DFT (r2SCAN) predicts that a Si dangling bond (backed by three N) with added H near the interface of SiO2 on Si3N4 (model 2) (2.3 Å into the amorphous Si3N4 from interface 1) (remark: one site in one model; shallow levels aren't counted; a lower structure may be missing) has a q for E_VBM ≤ E_F ≤ E_CBM in a-Si3N4 of 0.00 e.